With HSE06+D3, we obtain for C5H5N3O (P-1, No. 2) (remark: doubtful) a reciprocal of the direction-averaged inverse hole effective mass of 2.063 m_e.
With HSE06, we obtain for TaRbP2O8 (C2/m, No. 12) (+1% uniaxial strain parallel to [001]) (remark: doubtful) a reciprocal of the direction-averaged inverse hole effective mass of 3.576 m_e.